| crystal | case | theory | remark | net Bader charge on the reacting Hf atom at the saddle point [e] | net Bader charge on the reacting F atom at the saddle point [e] | net Bader charge on the reacting B atom at the saddle point [e] | net Bader charge on the reacting O atom at the saddle point [e] |
|---|---|---|---|---|---|---|---|
| fluorinated m-HfO2(-111) with 18.3 F/nm² | ligand transfer F* + B(OCH3)3 → OCH3* + BF(OCH3)2, which hands OCH3 to a top Hf atom (originally bonded to 5 F and 3 O), in-plane supercell area: 1.31 nm2 | r2SCAN+rVV10 | the starting site has a lower form; the surface is metastable, as it has a lower form | 2.80 | -0.84 | 2.43 | -1.20 |